Simulation summary

crystal & space group & functional & calculated smallest direct gap [eV] \\
\hline
Pb₂HgS₂Se & P3m1 & HSEsol & 0.928 \\